{"compound": "tetragonal K2MgH4", "space_group": "I4/mmm", "system": "v_Mg, in equilibrium with the phases into which the crystal would decompose", "method": "r2SCAN with HSE06 band edges", "formation energy at the VBM for charge state +2 [eV]": -0.91, "formation energy at the VBM for charge state +1 [eV]": 1.85, "formation energy at the VBM for charge state 0 [eV]": 2.63, "formation energy at the VBM for charge state -2 [eV]": 8.55}
{"compound": "Ta2CTe2", "space_group": "P-3m1", "method": "r2SCAN+rVV10", "E_form [eV atom⁻¹]": -0.56}
{"compound": "alpha-Al2O3", "space_group": "R-3c", "system": "N_O-Cu_i associate", "method": "DFT-r2SCAN", "metastable (4+/3+) transition level above the valence band [eV]": -0.83}
{"compound": "orthorhombic LaIr2Si(010)", "space_group": "Cmcm", "system": "outermost layer Ir, subsurface La", "method": "DFT-r2SCAN", "change in distance of the outermost Ir atoms from the slab midplane on relaxation [Å]": -0.18}
{"compound": "trigonal SrZn2Sb2", "space_group": "P-3m1", "system": "Ho_Sr, in the growth that favours it most", "method": "r2SCAN+rVV10 with HSE06 band edges", "formation energy with the Fermi level at midgap [eV]": 0.68}
{"compound": "triclinic YPSe3S", "space_group": "P-1", "system": "Br_Se, site 2i at 0.43 0.26 0.38, in the growth that favours it most", "method": "r2SCAN+rVV10 with HSE06 band edges", "formation energy at the VBM for charge state +1 [eV]": 0.00, "formation energy at the VBM for charge state 0 [eV]": 1.18, "formation energy at the VBM for charge state -1 [eV]": 2.55}
{"compound": "orthorhombic Ba(OH)Br", "space_group": "Pnma", "system": "v_Br, in the growth that favours it most", "method": "r2SCAN with HSE06 band edges", "formation energy with the Fermi level at midgap [eV]": 0.19}
{"compound": "orthorhombic MgHf2O5", "space_group": "Cmcm", "system": "F_O, site 8f at 0 0.05 0.11", "method": "r2SCAN with HSE06 band edges", "unpaired electron count at charge +1": 0.00, "unpaired electron count at charge 0": 1, "unpaired electron count at charge -1": 0.00}
{"compound": "orthorhombic Gd2WO6(120)", "space_group": "P2_12_12_1", "system": "outermost layer half a layer of O, subsurface half a layer of O and O, from the bulk band edges", "method": "DFT-HSE06", "electron affinity χ [eV]": 2.83}
{"compound": "AgScP2Se6", "space_group": "P-31c", "system": "I on Se's site", "method": "r2SCAN+rVV10 with HSE06 band edges", "remark": "further charges may be stable", "ZPL energy for electron capture by the +1 charge state [eV]": 1.20, "Franck-Condon shift d_FC for capture of an electron by a center of charge +1 [eV]": 0.56, "mean phonon energy ħω for electron capture at q = +1 [meV]": 20, "lower-bound estimate of the Huang–Rhys parameter S for electron trapping in charge state +1": 28.1, "classical barrier height E_b for radiationless electron capture at defect charge +1 [eV]": 0.18, "luminescence band maximum for radiative capture of an electron by the defect with charge +1 [eV]": 0.64}
{"compound": "tetragonal Ca11Bi10(101)", "space_group": "I4/mmm", "system": "outermost layer Ca, subsurface 2 Bi", "method": "r2SCAN+rVV10", "work function [eV]": 4.10}
{"compound": "orthorhombic UO2Cl2", "space_group": "Pnma", "system": "vanadium at the U position", "method": "r2SCAN with HSE06 band edges", "(1+/0) donor level above the valence band [eV]": 1.38, "(1+/0) donor level below the conduction band [eV]": 2.06, "(0/1−) acceptor level above the valence band [eV]": 1.59, "(0/1−) acceptor level below the conduction band [eV]": 1.84}